WRu₃ [P6₃/mmc, #194], (10-10) surface, terminated by 2 Ru over WRu by r2SCAN => average surface stress (fxx + fyy)/2 (positive in tension) 3.0 N/m
Sc₂MoO₆ [P4₂/mnm, #136], (1 1 0) surface, terminated by O over 2 O, from the bulk band edges by r2SCAN => ionisation energy 7.26 eV
MnPt₃Se₈ [R-3m, #166] by r2SCAN+rVV10 => volume 22.5 Å³/atom
CaYAuTe₃ [P2₁/m, #11], (1 0 -1) surface, terminated by Ca over Te by r2SCAN+rVV10 => computed surface gap 0.43 eV